Calculated properties

Calculations on K2HfWO6 [Fm-3m, #225] with GGA-PBEsol yield an E_form of -2.62 eV per atom.
Calculations on Au2P2Se3O [Cm, #8] with rVV10 yield an E_form of -0.21 eV per atom.
With optB88-vdW, we obtain for TiVB4 [Immm, #71] (remark: doubtful: it includes the strain energy of another functional's geometry) an E_form of -0.88 eV per atom.
Calculations on Na2ThBr2I4 [C2/m, #12] with r²SCAN+D3(BJ)-ATM+SOC (remark: doubtful: it relaxed to a cell whose proportions differ from the given one's by over 8%) yield an E_form of -1.77 eV per atom.
Calculations on MgPt2In [I4/mmm, #139] with vdW-DF3-opt1 yield an E_form of -0.69 eV per atom.
With rVV10, we obtain for TaPt2Se5Te [Cm, #8] an E_form of -0.38 eV per atom.
With SevenNet-l3i5 (machine-learned potential), we obtain for SrMn2NAs [Cmcm] an E_form of -0.53 eV per atom.
With SOGGA, we obtain for MgScTiCSn [Pmmm] an E_form of -0.50 eV per atom.
With GGA-PBEsol, we obtain for WVGe2Si2 [Cm, #8] an E_form of -0.30 eV per atom.
Calculations on KS8 [I-4m2, #119] with HSE yield an E_form of -0.04 eV per atom.
With r²SCAN, we obtain for ordered Cd0.2Hg0.8Se [I-4, #82] an E_form of -0.35 eV per atom.
With rVV10, we obtain for wolframite-type MgMoO4 [P2/c, #13] an E_form of -2.50 eV per atom. In the lab, MgMoO4 (C2/m) shows a formation enthalpy of -329.9 kcal/mol (298 K).
With rVV10, we obtain for Bi2SnSe5 [P1, #1] an E_form of -0.18 eV per atom.
Calculations on CsAgC2 [P4/mmm, #123] with PET-OMat-S (machine-learned potential) yield an E_form of 0.29 eV per atom.
Calculations on VMnIn [I4mm, #107] with SCAN+rVV10 yield an E_form of 0.11 eV per atom.
Calculations on KAgAl2S4 [I-42m] with r²SCAN yield an E_form of -1.09 eV per atom.
With PET-OMAD-S+D3(BJ) (machine-learned potential), we obtain for Na3AsSe4 [I-43m, #217] an E_form of -0.68 eV per atom.
With r²SCAN, we obtain for Ti3Ta2NbV3Ru3 [Cmm2, #35] an E_form of -0.36 eV per atom.
With r²SCAN+rVV10, we obtain for Ba2NiSi3 [Pmm2, #25] an E_form of -0.49 eV per atom.
With vdW-DF-C09, we obtain for Nb4Rh [R-3m, #166] (remark: doubtful: it includes the strain energy of another functional's geometry) an E_form of -0.16 eV per atom.
Calculations on Rb3K3OSe2 [Fmm2] with BEEF-vdW yield an E_form of -1.05 eV per atom.
With rMS-RPBEl, we obtain for MgCdPt2In2 [P-4m2] (remark: doubtful: it includes the strain energy of another functional's geometry) an E_form of -0.47 eV per atom.
With HSE, we obtain for CdMnTe2 [Pmm2] (remark: not the ground state) an E_form of -0.66 eV per atom.
With HSE, we obtain for PbSn3Te4 [Cmmm, #65] an E_form of -0.32 eV per atom.